| formula | space group | case | functional | remark | result |
|---|---|---|---|---|---|
| amorphous HfO2 with 6.7 OH per nm² | - | reaction O-H* + Hf(NMe2)4 → O-Hf(NMe2)3* + HNMe2 (Hf(NMe2)4 = tetrakis(dimethylamido)hafnium) at a full inhibitor layer of (dimethylamino)trimethylsilane (bound by SiMe3(NMe2) + H* → SiC3H9* + C2H7N; 2.5 per nm²), 1.19 nm² cell, gas at 10 Pa | transition-state theory on HSE06-D3(BJ)//r2SCAN+rVV10 | not checked against measurements; a surface atom is drawn up, over an unknown barrier; one patch of a glass that a learned potential made; the top may be a constrained point on the way into the layer; with estimated vibrations | log10 of net reaction events per site per second at 150 °C, disregarding competing reactions -13.8; log10 of net reaction events per site per second at 250 °C, disregarding competing reactions -12.2; log10 of net reaction events per site per second at 350 °C, disregarding competing reactions -11.1 |
| In-Ga-Zn oxide (amorphous, 2:1:2 metal atomic ratio) | - | 12 O atoms (those within 4 Å of the defect) at an O vacancy holding one H (charge +1; as H on metal; the missing O was bonded to 1 In, 1 Ga and 1 Zn; nearest metals Ga at 1.6 Å, Zn at 2.0 Å, In at 2.4 Å, Zn at 3.5 Å and Zn at 3.7 Å) | r²SCAN | not checked against measurements; a learned potential made the glass; without the cell's charged background, about 0.2 eV higher per unit of positive charge | initial-state contribution to the mean oxygen 1s binding-energy shift from the same atoms in the absence of the defect 0.23 eV |
| fluorinated wurtzite ZnO(10-10), with 11.9 F per nm² | - | surface F atom (bonded to 3 Zn; 1.9 Å below the surface's top heavy atom; one of 4 alike) | r2SCAN on r2SCAN+rVV10 geometries | the surface is metastable, as it has a lower form | Bader atomic charge q(F) in the electronic ground state -0.78 e; final-state partial charge on F from Bader analysis, including the charge of the core hole -0.05 e |
| amorphous Si36N22C28H54 (SiCN:H, [H] = 39 at.%) | - | reaction Si-C + HCl → Si-Cl + H-C of one molecule with one Si-C bond, local environment of one typical 1.91 Å bond: 1 N and 3 C around the attacked Si, 4 Si around the leaving C, whose remaining bonds make 99°, 102° and 108° with that bond | r2SCAN+rVV10 | this method missed its lab check on reaction energies; the glass is a bond-switching model; the molecule splits at another bond first | product-state energy with the free molecule plus empty glass as the zero of energy (negative = more stable) 0.33 eV |
| Mg in place of Al paired with O in place of N at the 180° domain wall on (21-30) in wurtzite AlN | - | an IDB* with a kink every 2½ cells, whose step moves those kinks, charge 0, defect at (0.333, 0.667, 0) and (0.333, 0.667, -0.5) of the non-polar parent's cell, one defect per 82 Å² of wall | HSE06 on r2SCAN+rVV10 geometries | not checked against measurements | Ea for the wall step through the defect, easier direction 0.521 eV; domain-wall step barrier through the defect, harder direction 0.808 eV; overall activation energy for the domain wall to cross the defect, easier direction 1.216 eV; overall energy barrier for the domain wall to pass the defect, harder direction 1.612 eV; energy barrier for moving the defect-free domain wall over the same wall area 1.011 eV |
| otherwise H-covered Si(001)-2×1 | - | band of the bend of GeH bonded to Ge and two Si (2 modes per cell) at the reacting site after the step SiH3CH3(g) → SiH2CH3* + H* (at the two atoms of one dimer (bare Ge and bare Ge)), 2.4 nm² cell | GGA-PBEsol | the product may have lower forms | mean harmonic wavenumber weighted by IR intensity 541 cm⁻¹ |
| Ni interstitial in hydrogenated amorphous silicon carbonitride (a-SiCN:H, 39 at.% H) | - | q = 0 e, averaged over the simulation cells | HSE06 on r2SCAN geometries | not checked against measurements; the glass is a bond-switching model; a saddle is unconfirmed | ΔE‡ for 10 Å migration from the lowest-energy site 1.71 eV |
| cubic rhodium metal (Rh) | Fm-3m | open [11-2] step on the (111) surface, obtained from the unreconstructed stepped (243) surface with single-layer steps and 8.0 Å terraces | LDA on rescaled PBEsol geometries | such dipoles came out smaller than the few measured ones | dipole moment per step-edge period μ_step (positive for a work function decrease) 0.363 D |